[r²SCAN] monocalcium aluminate(130) in Cmcm, #63: ionization energy = 5.18 eV
[r2SCAN+rVV10] IrMo7Se16 in P1: largest local moment = 0.44 μB, Js = 0.00 T, energy change from FM to the most stable non-FM ordering = -6 meV per magnetic atom
[r2SCAN+rVV10] K6CdBr8 in Fm-3m: cell volume per atom = 36.2 Å^3/atom
[r2SCAN+D4] Y₄N₃ in R3̄m, #166: elastic shear modulus = 65 GPa, modulus of elasticity = 164 GPa